compound  symmetry  case  theory  result
NbSiC2  R3m  As dopant on a C site (As_C) (3-fold site), substituted fraction x = 1/14  PBE  N(E) within ~0.4 eV of E_F 0.382 states/eV per atom
CdHgTe2  P4/mmm  -  r2SCAN  N(E) within ~0.4 eV of E_F 0.378 states/eV per atom
Hf4C3N  Pm-3m  neutral Hf vacancy (V_Hf) (next to 4 C and 2 N), 32-site supercell  PBEsol  N(E) within ~0.4 eV of E_F 0.182 states/eV per atom
TiMo3N4  P-6m2  S dopant on a N site (S_N) (next to 3 Mo and 3 Ti), S doping level: 25%  PBE  N(E) within ~0.4 eV of E_F 0.445 states/eV per atom
IrPd2NiGe2  P4/nmm  -  r2SCAN+SOC  N(E) within ~0.4 eV of E_F 0.407 states/eV per atom
Fe4CoNi3  Cmmm  -  r2SCAN  N(E) within ~0.4 eV of E_F 0.753 states/eV per atom; spin polarization near E_F -64.57 %; largest local spin magnetic moment μ_spin 2.951 Bohr magnetons
α-Ti  P63/mmc  -  PBE  N(E) within ~0.4 eV of E_F 1.263 states/eV per atom
VSe2  -  ultrathin sheet  WC  N(E) within ~0.4 eV of E_F 0.619 states/eV per atom
Al4AsP3  Pm-3m  -  PBE  N(E) within ~0.4 eV of E_F 0.337 states/eV per atom; ΔE_mix vs. Fm-3m AlAs and Fm-3m AlP 15.95 meV/atom
HfAgGa2  P4/mmm  -  PBE  N(E) within ~0.4 eV of E_F 0.351 states/eV per atom
ThPt2  Fd-3m  Lu substituting for Th, 1 in 8  r2SCAN+SOC  N(E) within ~0.4 eV of E_F 0.593 states/eV per atom
hP12-WB2  P63/mmc  Ta substituting for W, 25% Ta  r2SCAN  N(E) within ~0.4 eV of E_F 0.254 states/eV per atom